gaseous MgCp(OtBu), name: (tert-butoxo)(cyclopentadienyl)magnesium | ωB97M-V//ωB97X-D3(BJ) | weight of O-centered 2p orbitals in the vertical-ionization hole orbital 57 % | weight of C-centered 2p orbitals in the vertical-ionization hole orbital 36 % | r_rms of the orbital vacated on vertical ionisation 2.3 angstrom